{"formula": "Fe2P2O7 (ferrous pyrophosphate)", "sg": "P21/c", "xc": "r2SCAN+U", "formation energy per atom [eV/atom]": -2.23}
{"formula": "Bi3TeS2", "sg": "P-3m1", "xc": "r2SCAN+D4", "average volume per atom [Å³/atom]": 30.1}
{"formula": "CaScO(BO3)", "sg": "Pnma", "xc": "DD-r2SCANH", "theoretical band gap Eg [eV]": 7.79}
{"formula": "Cu2Ta2O7", "sg": "P-1", "xc": "r2SCAN+U", "phonon mean free path at 50% cumulative lattice thermal conductivity at 300 K (BTE, r2SCAN+U) [nm]": 16.8, "four-phonon contribution to the total scattering rate of heat-carrying phonons at 300 K (BTE, r2SCAN+U) [%]": 18.5, "ratio of polycrystalline (50 nm grains) to single-crystal lattice thermal conductivity at 300 K in r2SCAN+U [%]": 75.3}